DFT results

- bare ruthenium(0001), reaction HfCp2Me2 → C12H15Hf* + H* (by C-H scission; HfCp2Me2 = bis(cyclopentadienyl)dimethylhafnium), 1.01 nm² surface unit cell: rev-vdW-DF2//r²SCAN+rVV10 (remark: r2SCAN+rVV10 missed its lab check on barriers; a lower path may exist) activation energy from the adsorbed state 0.58 eV, energy of the transition state with respect to the separated reactants -1.03 eV